DFT results

crystal & symmetry & theory & remark & result \\
\hline
ZrNi$_2$P$_2$ & I4/mmm & r2SCAN meta-GGA & - & highest phonon frequency 447 cm-1; mean phonon frequency 230 cm-1; Debye temperature of the mean phonon frequency 441 K; widest phonon gap 33 cm-1; zero point energy 42.7 meV/atom; isochoric specific heat at 298 K 0.409 J/(g K) \\
Ba$_3$CrTa$_2$O$_9$ & C2/m & r²SCAN+U and HSE06 & - & static dielectric constant 29.1 \\
NH4MnAs3S6 & R3 & r²SCAN and PBEsol+U & - & strongest infrared line 3247 cm-1; strongest infrared line's intensity 3990 km/mol; total infrared intensity 8695 km/mol; highest polar longitudinal frequency 3395 cm-1 \\
Ta2Se & P4/nmm & r2SCAN meta-GGA & - & plasma energy 2.7 eV; root mean square Fermi speed 0.27 ×10⁶ m/s; coupling weighted logarithmic mean phonon energy 11 meV; coupling weighted root mean square phonon energy 13 meV; lambda times mean square phonon energy 200 meV²; phonon energy below which half of lambda lies 11 meV \\
ZnNiF$_4$ & Cmmm & HSE06 hybrid DFT & - & electronic permittivity 2.37; refractive index 1.54; birefringence 0.039; reflectance below the gap 0.045; electronic polarisability 5.09 Å³ per formula unit \\
AgGaGeSe$_4$ & I-4 & r²SCAN+rVV10 and r²SCAN & - & mean longitudinal polar phonon 24 meV \\
SrGeSe2 & Pmc21 & r²SCAN and r²SCAN+rVV10 & - & refractive indices for light polarised (along a) 3.566; refractive indices for light polarised (along b) 2.950; refractive indices for light polarised (along c) 2.744 \\
HfZr$_2$Pd$_4$Sb$_4$ & I-42m & r²SCAN + SOC & The undoped crystal's own electrons and holes change the coefficient by 10 μV/K or more up to 10¹⁸ per cm³ at 600 K and up to 10¹⁹ at 900 K, and the second set's often at heavier doping and lower temperature too. Those values hang on the gap, and on giving electrons and holes the same relaxation time. HSE06 gives these bands a gap of 0.77 eV & undoped Seebeck coefficient with scattering by density of states (600 K) -414 μV/K; undoped Seebeck coefficient with scattering by density of states (900 K) -256 μV/K \\
ZnBeTe$_2$ & Pmn2$_1$ & r²SCAN and r²SCAN+rVV10 & - & largest Pockels coefficient 2.11 pm/V; largest n3r 41.7 pm/V; largest n3r over the permittivity along the field 4.47 pm/V \\
MoBr$_3$ (molybdenum tribromide) & P6$_3$/mcm & r²SCAN+U+rVV10 and HSE06 & - & strongest infrared line 208 cm-1; strongest infrared line's intensity 203 km/mol; total infrared intensity 309 km/mol; highest polar longitudinal frequency 263 cm-1 \\
Ti2Pt2GaSb & I-42d & r2SCAN meta-GGA & - & rms displacement along one axis at 0 K (Ti) 0.040 Å; rms displacement along one axis at 0 K (Pt) 0.029 Å; rms displacement along one axis at 0 K (Ga) 0.040 Å; rms displacement along one axis at 0 K (Sb) 0.032 Å \\
KSeO2F & P21/m & r2SCAN meta-GGA & has imaginary modes; without LO-TO splitting & highest zone-center phonon 908 cm-1 \\